DFT results

compound & space group & method & result \\
\hline
MgGa2VO6 & P1 & r2SCAN+U & electron effective mass 4.50 electron masses \\
Y3Pd2Sn3 & P-62m & r²SCAN & electrons per atom (filled shells, Sn 5p) 2.8; band centre from the Fermi level (filled shells, Sn 5p) -2.60 eV \\
K3OAt & Pm-3m & r2SCAN+rVV10 & electron density of states mass 0.29 m_e; effective density of conduction states at 300 K 3.9e+18 per cm³; distance to the next conduction band 1.09 eV; hole mass 2.1 m_e; hole density of states mass 5.3 m_e; effective density of valence states at 300 K 3.1e+20 per cm³ \\
LaHfZn17 & R3m & r²SCAN & absorption of a small sphere in water (400 to 700 nm) 8.9 μm²/μm³; absorption of a small sphere in water (700 to 1350 nm) 3.7 μm²/μm³ \\
RuO2F & Pnna & r²SCAN & mean field temperature 1130 K; Curie Weiss temperature -940 K; magnon bandwidth 291 meV; fastest magnon speed 120 km/s; slowest magnon speed 14 km/s \\
Eu(BH4)2 & Pbcn & r²SCAN & electron effective mass 1.00 electron masses \\
Y2PtZn5 & Cmcm & r²SCAN & states at the Fermi level per eV per atom of its element (Y 4d) 0.75; states at the Fermi level per eV per atom of its element (Pt 5d) 0.15; states at the Fermi level per eV per atom of its element (Zn 3d) 0.008 \\
Tl2PbRh2O6 & C2/m & r2SCAN+SOC & valence spin splitting 0.00 meV; valence spin splitting coefficient α 0.00 eV Å; conduction spin splitting 0.00 meV; conduction spin splitting coefficient α 0.00 eV Å \\
YPdIn5 & P4/mmm & r²SCAN & nearest neighbours (Pd–In) 2.79 Å; nearest neighbours (In–In) 3.01 Å; nearest neighbours (Y–In) 3.22 Å \\
Sc2NiGe2 & P4/mbm & r²SCAN & colour CIELAB (L*) 75; colour CIELAB (a*) -1; colour CIELAB (b*) 1; colour CIELAB (C*) 1 \\
Yb2MgSi2 & P4/mbm & r²SCAN & bulk modulus 62 GPa \\
CaIr(BO3)2 & R-3 & r²SCAN & mean Bader charge (Ca) 1.66 e; mean Bader charge (Ir) 1.90 e; mean Bader charge (B) 2.41 e; mean Bader charge (O) -1.40 e \\